| formula | space group | system | theory | remark | result |
|---|---|---|---|---|---|
| VScYAsO8 | I-4m2 | - | PET-OMat-S+D3(BJ) (machine-learned potential) | - | Hill-averaged shear modulus GH 52.40 GPa; Young's modulus (Voigt–Reuss–Hill average) 139.5 GPa; stiffness matrix element C11 232.7 GPa; stiffness matrix element C12 55.86 GPa; stiffness matrix element C13 94.76 GPa; stiffness matrix element C33 308.0 GPa |
| MnWN2 | P63/mmc | - | r2SCAN | - | N(E) within ~0.4 eV of EF 0.419 states/eV per atom; spin polarisation in the vicinity of the Fermi level -5.72 %; maximum spin magnetic moment on a single atom 2.984 μ_B |
| Ni2PdS4 | I41/amd | Zn substituting for Ni (Zn_Ni), 1 out of 8 | r2SCAN | - | N(E) within ~0.4 eV of EF 0.513 states/eV per atom |
| rock-salt ZrN | - | Cr substituting for Zr (Cr_Zr), dopant: Cr, 12.5% | MS-B86bl | - | N(E) within ~0.4 eV of EF 0.386 states/eV per atom; spin polarisation in the vicinity of the Fermi level 7.78 %; total spin moment per cell 2.211 μ_B; maximum spin magnetic moment on a single atom 2.430 μ_B |
| WMo2VTe8 | Pmm2 | neutral V-on-Te antisite (site 2 of 4), 24-atom cell | rVV10 | doubtful: the cells may be in different spin or electronic states, so their differences needn't come from the stated change | spin polarisation in the vicinity of the Fermi level -17.94 %; total spin moment per cell 1.021 μ_B; maximum spin magnetic moment on a single atom 0.683 μ_B |
| CuCsS | Cmcm | (100) surface plane, d_slab = 10.5 Å | WC | - | computed band gap 1.13 eV |
| KN2O2SF5 | P21/m | Cl substituting for O (Cl_O) (2-fold site), 1 out of 8 | rVV10 | - | total spin moment per cell 1 μ_B; maximum spin magnetic moment on a single atom 0.320 μ_B |
| ordered In0.6Ga0.4Sb | I-4m2 | (100) surface plane, d_slab = 6.7 Å | r²SCAN+SOC | doubtful: it includes the strain energy of another functional's geometry | specific surface energy 0.50 J m-2 |
| GaRh2Sc4 | R-3m | - | PBEsol | - | volume 18.6 Å³ per atom |
| FePdPt3 | Cm | - | MACE-MPA-0 (machine-learned potential) | - | polycrystalline transverse sound velocity 2.179 km/s; elastic Debye temperature θD 295.4 K |
| RuCo2Ni2Al5 | Cm | Rh substituting for Co (14-fold site), 1 in 6 | HSE06 | - | N(E) within ~0.4 eV of EF 0.177 states/eV per atom; spin polarisation in the vicinity of the Fermi level 3.47 %; total spin moment per cell 6.909 μ_B; maximum spin magnetic moment on a single atom 1.558 μ_B |
| V2Ta3CN4 | P-6m2 | neutral C-on-N antisite defect (C_N) (next to 6 Ta), periodic cell with 40 atoms | HISS | - | N(E) within ~0.4 eV of EF 0.337 states/eV per atom |